(110) Cu6NbS8Ta surface (space group #115), top layer half a layer of Cu, then 4 S | DFT-r2SCAN | empty surface state depth below E_C 0.29 eV | mean of the two principal surface stresses (tension positive) -0.1 N/m
(11-3) double perovskite IrNaNd2O6 surface, top layer O, then 2 O | DFT-r2SCAN (remark: 4f levels left out) | empty surface state depth below E_C 0.10 eV | mean of the two principal surface stresses (tension positive) 0.2 N/m
(100) BaCuLaS3 surface (space group #62), top layer Ba, then S, LaS, Cu and S | DFT-r2SCAN | empty surface state depth below E_C 0.28 eV | mean of the two principal surface stresses (tension positive) -0.1 N/m
(010) Ba2O5Sc2 surface (space group #55), top layer O, then BaSc | DFT-r2SCAN | empty surface state depth below E_C 0.30 eV | mean of the two principal surface stresses (tension positive) -0.6 N/m